ZnCdSi₂P₄ in I-4, K_Cd defect | the study of a defect (r²SCAN, against HSE06's band edges) | E_f(defect) at EF = (EV + EC)/2 for the most favorable chemical potentials: 3.06 eV